First-principles data

At the DFT (r2SCAN) level, F-decorated O vacancy near the interface of amorphous HfO$_{2}$ on amorphous InGa$_{3}$Zn$_{2}$O$_{8}$ (0.7 Å deep in a-InGa$_{3}$Zn$_{2}$O$_{8}$, measured from interface 2) (remark: one site in one model; not checked against measurements) shows an E$_{b}$(F) at constant q = +1 (vs. free F atom, E$_{b}$ > 0 means bound) of 6.36 eV.
At the DFT (r2SCAN) level, F-decorated O vacancy near the interface of amorphous Al$_{2}$O$_{3}$ on amorphous InGaZnO$_{4}$ (1.6 Å deep in a-InGaZnO$_{4}$, measured from interface 2) (remark: one site in one model; includes a wider rearrangement of the stack; a lower structure may be missing; not checked against measurements) shows a binding energy E$_{b}$ referenced to an isolated F atom, positive for a bound state, for the Fermi level at the valence band maximum of amorphous InGaZnO$_{4}$ of 3.47 eV, a F binding energy with E$_{F}$ at midgap of a-InGaZnO$_{4}$ (free-atom reference, positive = bound) of 4.22 eV and a fluorine binding energy (positive when bound, relative to the free atom) for E$_{F}$ at the bottom of the conduction band of amorphous InGaZnO$_{4}$ of 4.98 eV.